Cu2SnTe3 [Imm2]; DFT-r2SCAN; density ρ 6.06 g/cm^3; signed distance to the hull of all other phases (positive above) 14 meV atom⁻¹; E_coh per atom 3.15 eV per atom; density of states at the Fermi energy 0.07 per eV per atom; vs lab value: Cu2SnTe3 (cubic, F-43m): density 6.23 g/cm³
Rb2MgCrF6 [I4/mmm]; r²SCAN+U; density ρ 4.18 g/cm^3; signed distance to the hull of all other phases (positive above) 17 meV atom⁻¹
pyrite-type CoPS; DFT-r2SCAN; density ρ 5.13 g/cm^3; signed distance to the hull of all other phases (positive above) 16 meV atom⁻¹; E_coh per atom 4.28 eV per atom; vs lab value: CoPS (pyrite-type derivative): density 5.08 g/cm³ (298 K, tetragonal, X-ray density)
MnZrF6 [P63/mmc]; r²SCAN+U; density ρ 3.08 g/cm^3; signed distance to the hull of all other phases (positive above) 43 meV atom⁻¹; vs lab value: MnZrF6 (cubic, ordered ReO3 type, Fm-3m): density 3.177 g/cm³ (X-ray density)
As2O5 [C2/c]; DFT-r2SCAN; density ρ 4.75 g/cm^3; signed distance to the hull of all other phases (positive above) 31 meV atom⁻¹; E_coh per atom 4.03 eV per atom; vs lab value: As2O5 (P212121): cohesive energy 4.32 eV per atom; As2O5 (amorphous): density 4.32 g/cm³ (298 K)
SbNH3Cl7 [R3]; r²SCAN+D4; density ρ 2.62 g/cm^3; signed distance to the hull of all other phases (positive above) 78 meV atom⁻¹
Li2Ca2MgO4 [R-3m]; DFT-r2SCAN; density ρ 3.08 g/cm^3; signed distance to the hull of all other phases (positive above) 181 meV atom⁻¹; E_coh per atom 4.84 eV per atom
Li3NbSe4 [P-43m]; DFT-PBE; density ρ 2.85 g/cm^3; signed distance to the hull of all other phases (positive above) 12 meV atom⁻¹; E_coh per atom 3.82 eV per atom